First-principles data

At the r²SCAN+rVV10 level, the reaction AsHC(CH3)3* → AsH* + H* + CH2C(CH3)2(g) (β-hydride elimination; the group's β H atom goes to a surface P atom that is bonded to its site) at two bonded surface atoms (In-AsHC(CH3)3 and P-H) on InP (110) surface, otherwise clean (1.47 nm² surface cell) shows an interatomic distance of the newly created H-P bond in the reaction product of 1.42 angstrom.